{"formula": "CoZn13", "sg": "C2/m", "xc": "r2SCAN+rVV10//rev-vdW-DF2", "remark": "not checked against measurements", "formation enthalpy at 298 K including harmonic vibrational contributions [eV/atom]": -0.050}
{"formula": "cubic SiP2", "xc": "RPBE//rev-vdW-DF2", "remark": "not checked against measurements", "ΔfH at T = 298 K, harmonic, referenced to Si(s) + black P [eV/atom]": -0.115}